Calculated properties

Q: What does rSCAN give for ScInPbI6 in P312 (remark: doubtful: it includes the strain energy of another functional's geometry)?
A: The E_f is -1.15 eV atom⁻¹.

Task: estimate the DFT (PBEsol) result for Mg4MnRu3Al4 in Immm.
Answer: E_f -0.11 eV atom⁻¹